{"formula": "BaBi2O4", "sg": "R-3m", "xc": "r²SCAN+D3(BJ)", "average volume per atom [A^3/atom]": 20}
{"formula": "beta-gallium(III) selenide", "case": "mercury substituting for gallium (Hg_Ga) (site 2 of 2), 1 of 20 replaced", "xc": "B1WC", "computed largest gap near E_F [eV]": 1.273, "total spin moment per cell [μ_B]": 1, "highest spin magnetic moment among all atomic sites [μ_B]": 0.256, "experiment": "undoped Ga2Se3 (β, Cc): band gap 2.04 eV (77 K, indirect, electroabsorption)"}
{"formula": "WSi5C5N", "sg": "P1", "case": "close pair", "xc": "DFT (PBEsol)", "density of states within about 0.4 eV of the Fermi energy [states/eV per atom]": 0.433}
{"formula": "TiAl (titanium aluminide)", "sg": "Pmma", "case": "(010) surface plane, 5.8 Å thick layer", "xc": "HSE06 hybrid DFT", "remark": "doubtful: it includes the strain energy of another functional's geometry", "E_surf [J m-2]": 1.7}
{"formula": "HfMoZr2Se8", "sg": "C2/m", "xc": "r²SCAN-L", "density of states within about 0.4 eV of the Fermi energy [states/eV per atom]": 0.488}
{"formula": "Fe3Ni2Pt4", "sg": "Imm2", "xc": "DFT (PBEsol)", "average volume per atom [A^3/atom]": 13}
{"formula": "SrV3O8", "sg": "C2/m", "xc": "PET-OMat-S (machine-learned potential)", "average volume per atom [A^3/atom]": 15}
{"formula": "O2SnZn", "sg": "P-1", "case": "(001) surface plane, 4.4 Å thick layer", "xc": "DFT (PBEsol)", "mean NN distance [angstrom]": 1.957, "geometric slab thickness excluding atomic radii [angstrom]": 3.690, "shortest interatomic distance [angstrom]": 1.899}
{"formula": "IrMg3Y4", "sg": "P4/mmm", "xc": "r2SCAN meta-GGA", "lattice parameter along the a axis [angstrom]": 3.603, "c-axis lattice parameter [angstrom]": 15.69}
{"formula": "Ag2LaY", "sg": "Fm-3m", "xc": "DFT (PBEsol)", "bulk elastic modulus [GPa]": 65}
{"formula": "CdPSSe2", "case": "bromine substituting for selenium (Br_Se) in a sheet, 1 of 12 replaced", "xc": "PET-OMat-S (machine-learned potential)", "ΔE_sub [eV]": 0.0}
{"formula": "Cu2GeS3 (copper germanium sulfide)", "sg": "Imm2", "case": "(010) surface plane, 16.5 Å thick layer", "xc": "PET-OMat-S (machine-learned potential)", "E_surf [J m-2]": 0.3}
{"formula": "AsGa3NP", "sg": "Cm", "case": "sulfur substituting for arsenic (S_As) (site 1 of 2), 1 of 6 replaced", "xc": "DFT (PBEsol)", "density of states within about 0.4 eV of the Fermi energy [states/eV per atom]": 0.093}
{"formula": "TaW2MoSe8", "sg": "Cm", "case": "Te substituting for Se (site 8 of 8), 6.25% Te", "xc": "r²SCAN+D3(BJ)", "lattice parameter along the a axis [angstrom]": 26.77, "unit cell dimension b [angstrom]": 3.352, "c-axis lattice parameter [angstrom]": 5.809, "average distance from the dopant site to its 3 nearest neighbors [angstrom]": 2.728, "relative change in mean atomic volume [%]": 1.728}
{"formula": "Al5RhTi", "sg": "P4/mmm", "xc": "r²SCAN+rVV10", "density of states within about 0.4 eV of the Fermi energy [states/eV per atom]": 0.361}
{"formula": "Fe6GaMn", "sg": "P-6m2", "xc": "r2SCAN meta-GGA", "density of states within about 0.4 eV of the Fermi energy [states/eV per atom]": 0.669, "spin polarisation of the electronic states near the Fermi level [%]": -50.67, "highest spin magnetic moment among all atomic sites [μ_B]": 3.825}
{"formula": "stannite copper cadmium tin selenide", "sg": "I-42m", "case": "manganese substituting for copper (Mn_Cu), Mn doping level: 25%", "xc": "r2SCAN meta-GGA", "lattice parameter along the a axis [angstrom]": 5.915, "c-axis lattice parameter [angstrom]": 11.68, "average distance from the dopant site to its 4 nearest neighbors [angstrom]": 2.533, "relative change in mean atomic volume [%]": 3.984}
{"formula": "WCrCo2", "sg": "P4/mmm", "case": "neutral Cr vacancy, 32-atom cell", "xc": "r2SCAN meta-GGA", "mean outward displacement of first-shell atoms from the defect site [angstrom]": -0.016, "maximum host-atom displacement [angstrom]": 0.073}
{"formula": "ZrTi2TaN4", "sg": "P2/m", "xc": "DFT (PBEsol)", "density of states within about 0.4 eV of the Fermi energy [states/eV per atom]": 0.397}
{"formula": "Cl6Cs2Mn", "sg": "Fm-3m", "case": "(110) surface plane, 14.3 Å thick layer", "xc": "r2SCAN meta-GGA", "total magnetic moment per atom [μB per atom]": 0.3}
{"formula": "Co2La6Pd", "sg": "P-31m", "case": "(11-20) surface plane, 7.0 Å thick layer", "xc": "HSE06 hybrid DFT", "computed bandgap energy [eV]": 0.0}
{"formula": "KO3Tc", "sg": "P21/m", "case": "(001) surface plane, 6.5 Å thick layer", "xc": "BEEF-vdW", "IP [eV]": 3.9}
{"formula": "MoSi2-type PdTi2", "sg": "I4/mmm", "case": "gallium substituting for palladium (Ga_Pd), 1 of 9 replaced", "xc": "HSE06 hybrid DFT", "density of states within about 0.4 eV of the Fermi energy [states/eV per atom]": 0.497}
{"formula": "CdHgSTe", "sg": "Cm", "case": "gallium substituting for cadmium (Ga_Cd), 25% Ga-doped, at a (11-20) biaxial strain of +1.5% (ordered structure's axes)", "xc": "DFT (PBEsol)", "lattice parameter along the a axis [angstrom]": 7.673, "unit cell dimension b [angstrom]": 4.283, "c-axis lattice parameter [angstrom]": 7.280, "average distance from the dopant site to its 4 nearest neighbors [angstrom]": 2.583, "relative change in mean atomic volume [%]": -0.281}